## SiO2(101) (α-cristobalite, OSiMe3: 2.4 nm⁻², OH: 2.4 nm⁻²), C atom (in a molecule with no bond to the surface; bonded to N and 3 C; one of 2 alike) of intact adsorbed Mo(NtBu)2(NMe2)2, θ = 0.61 nm⁻²
r²SCAN+rVV10 results
remark: one of several forms of this termination
bond distance R(C–N): 1.44 Å
bond length d(C-C): 1.53 Å
height along the surface normal, measured from the adsorbate-free slab's topmost heavy atom: 1.2 Å

## cubic BN, carbon-vacancy pair (C_B–V_B), Cs-symmetric defect, net charge -2
RPBE at r²SCAN's lattice results
length of the shortest C–N bond at the defect center: 1.394 Å